cubic rhodium (Rh) in No. 225, random distribution of In on the Rh sublattice, defect-to-lattice-site ratio 12.0:100 / r2SCAN on PBEsol geometries / g(E$_F$), electronic density of states per atom at the Fermi level: 1.2 states/(eV atom)
α-quartz SiO2 in P3221, Sn on Si's site next to interstitial Na, charge 0, spin 1/2, about C1 symmetry, nucleus: O with 1 Si at 1.60 Å, 1 Sn at 2.05 Å and 1 Na at 2.42 Å, 2.05 Å from the atom with the most spin / DD-PBE0 on HSE06 geometries / a$_{iso}$(¹⁷O): -104 MHz / ¹⁷O anisotropic hfi parameter (A∥ − a)/2: -27.3 MHz / ¹⁷O quadrupole coupling constant: 4.07 MHz / spin-up minus spin-down electron count in the atom's Voronoi cell: 0.162 electrons
amorphous HfO2 with 6.7 F per nm², ligand transfer F* + BBr3 → Br* + BFBr2, which hands Br to a top Hf atom (originally bonded to 5 F and 1 O), 1.19 nm² cell / ωB97M-V//r2SCAN+rVV10 (remark: not checked against measurements; one patch of a glass that a learned potential made; the surface is metastable, as it has a lower form) / energy of the deepest well located, relative to the separated reactants: -1.92 eV / ΔE$_{reaction}$, most strongly bound state found to noninteracting products: 1.44 eV
atomic Al adsorbed on Al-terminated RuAl(100) precovered with 14.9 Al per nm², in-plane cell area 1.61 nm² / optB88-vdW//rev-vdW-DF2 (remark: the same calculation in rev-vdW-DF2 missed its lab check on clean surfaces; the layer is metastable; the clean surface's cell may differ in width) / change in adsorption energy relative to the clean surface (positive = weaker binding): -0.73 eV
p(2×2)-O/Ir(111) (0.25 ML, fcc hollow), O atom (bonded to C and Ti, and to Ir of the surface; one of 3 alike) of intact adsorbed Ti(OMe)4, surface coverage 0.98 nm⁻² / r2SCAN on r2SCAN+rVV10 geometries (remark: a bond of the surface opens) / ground-state QTAIM charge of O: -1.09 e / q$_{Bader}$(O) with the core hole (hole charge included): -0.71 e / Bader electrons gained by the adsorbate upon core-hole creation (overestimates the charge transfer): 0.56 / difference between the highest and lowest initial-state O 1s shifts of like atoms: 0.38 eV
OH-terminated α-Al$_2$O$_3$(0001) with 15.3 bridging OH nm⁻², band of the O-H stretch of OH bonded to two Al (2 modes per cell) at the reacting site before the step O-H* + (O)2HfCl2* → (O)3HfCl* + HCl (earlier: HfCl4 binds at O-H and loses Cl as HCl, then the grafted group loses Cl as HCl to another O-H), in-plane cell area of 1.4 nm² / GGA-PBEsol / average length of the stretching bonds: 0.974 Å
a single Si adatom on Mo(100) / GGA-PBEsol (remark: probably depends on the cell's size) / energy change upon incorporation by exchange with a surface atom: 0.932 eV
Si(111) with an on-top H monolayer (one per top Si) plus an additional 1.7 HCl per nm², recoil ejection of H from the surface, 1.15 nm² slab at 0 K, outermost H launched along the outward normal, 1 bond to substrate Si / r²SCAN (remark: Bader's method divides the host's own bonds unreliably) / mean Bader charge on the bonded Si neighbors before the kick: 1.37 e
baddeleyite (zirconia), $\mathrm{Ru_{Zr}}$, charge +2, spin 1, about C1 symmetry, nucleus: Ru with 7 O at 1.84 to 2.15 Å, part of the defect and with the most spin / HSE (remark: transition-metal guests' couplings missed their lab check; the ground state is unsure; the orbital term is left out, and may be large) / principal value of A(¹⁰¹Ru) closest to zero: 46.8 MHz / principal ¹⁰¹Ru hyperfine coupling constant (intermediate in magnitude): 65.6 MHz / principal component of the ruthenium-101 hyperfine interaction with the greatest magnitude: 81.4 MHz / A$_{iso}$ core-polarization term for ¹⁰¹Ru: 20.7 MHz